Computed values

With optB88-vdW//rev-vdW-DF2, we obtain for the reaction Ti(CH3)2(Cp)* → Ti(CH3)2* + (Cp)* on N/Ti-terminated TiN(100) (remark: the same calculation in rev-vdW-DF2 missed its lab check; the saddle has no imaginary mode on a rigid slab) an intrinsic activation energy of the surface step, from the adsorbed reactant of 1.61 eV.
Calculations on carbon-site gold in 3C-carborundum (charge +2, 1 unpaired electron, no free-carrier scattering, 1e20 defects/cm³) with r2SCAN + T-matrix and Boltzmann transport (remark: this method missed its lab check on dopants that give free carriers; leaves out scattering by the defect's spin or reorientation; rough, as its electronic state depends on the k-points; its structure depends on the supercell's size) yield an average phonon-defect scattering rate at 2 THz due to the mass difference only of 4.8 ns⁻¹, an average phonon-defect scattering rate at 3 THz due to the mass difference only of 68 ns⁻¹, an average phonon-defect scattering rate at 4 THz due to the mass difference only of 880 ns⁻¹, an average phonon-defect scattering rate at 6 THz due to the mass difference only of 130 ns⁻¹, an average phonon-defect scattering rate at 8 THz due to the mass difference only of 65 ns⁻¹ and an average phonon-defect scattering rate at 12 THz due to the mass difference only of 79 ns⁻¹.
Calculations on an In atom (bonded to 4 O and 1 H; to 5 O without the defect; 2.03 Å from the defect) at an O vacancy with one H 2.3 Å away (charge -1; as H on metal; the missing O was bonded to 4 In; the metals nearest to the vacant site are Ga at 1.6 Å, In at 2.2 Å, In at 2.3 Å, In at 2.6 Å and In at 3.7 Å) in a-InGaO (In:Ga = 3:1) with LAK on r2SCAN geometries (remark: such values missed their lab check, which had only other elements; a learned potential made the glass; it may ionize in a larger cell; metals trap two of the electrons, and in HSE06 such forms are almost never as stable as charge +1) yield an indium-115 quadrupolar coupling C_Q of 284 MHz.
With PBEsol, we obtain for the band of the bend of NH bonded to three Ga (2 modes per cell) at the reacting site after the step N-H* + HfCl4 → N-HfCl3* + HCl on GaN(101̄0) surface with each top-layer Ga capped by one NH₂ and each top-layer N by one H (1.0 nm² cell) (remark: the product may have lower forms) an ω_harm (intensity-weighted mean) of 967 cm^-1.